DFT results

Mg₅S₄Se (I4/mmm)
functional: DFT (LDA)
calculated band-gap energy: 2.4 eV

In₃PAs₂ (Pm)
functional: optPBE-vdW
formation energy per atom: -0.2 eV atom⁻¹

In₆Ga₂P₃As₅ (P1), neutral vacant arsenic site (site 2 of 5), 32 atoms/cell
functional: DFT (r2SCAN)
remark: doubtful: the moment doesn't fit the electron count, so bands are partly filled on this k-mesh
total magnetic moment per cell: 0.655 μ_B
largest on-site spin moment: 0.079 μ_B

sodium oxide (NaO₃) (Imm2)
functional: DFT (r2SCAN)
DOS near EF (about ±0.2 eV): 0.342 states/eV per atom
Fermi velocity averaged over the Fermi surface: 2.197 10⁵ m/s

Pd-Au-Ag compound Pd₆Au₅Ag (P2/m)
functional: DFT (r2SCAN)
unit-cell edge length a: 4.897 Å
unit-cell parameter b: 5.695 Å
c: 6.940 Å
density: 14.85 g cm⁻³
mean nearest-neighbour distance: 2.828 Å
conventional unit-cell parameter β: 90.19 degrees

In8Bi4Se3S (C222)
functional: BEEF-vdW
calculated band-gap energy: 0.0 eV

Ti₄InSbN₂ (112̄0) (P6̄m2), 4.7 Å thick layer
functional: DFT (r2SCAN)
surface energy γ: 1.5 J/m^2

SrNi₂Si₂N (1 0 0) (I4/mmm), 5.7 Å thick layer
functional: PBEsol+DMFT
calculated band-gap energy: 0.0 eV

Cs2ZnCl3F2 (Amm2)
functional: DFT (r2SCAN)
DOS near EF (about ±0.4 eV): 1.106 states/eV per atom

Hf-Pd compound Hf₃Pd₅ (P4/mmm), substitutional zinc on the palladium site (site 2 of 3), substituted fraction x = 1/20
functional: r²SCAN+rVV10
DOS near EF (about ±0.4 eV): 0.495 states/eV per atom

titanium molybdenum aluminum nitride (TiMoAlN) (P3̄m1)
functional: DFT (r2SCAN)
unit-cell edge length a: 2.913 Å
c: 13.97 Å

Ca3Sb2S4Te2 (C2/m)
functional: DFT (LDA)
calculated largest eigenvalue gap in the neighborhood of the Fermi level: 0.963 eV
calculated energy of the lowest unoccupied state relative to the highest occupied state: 0.963 eV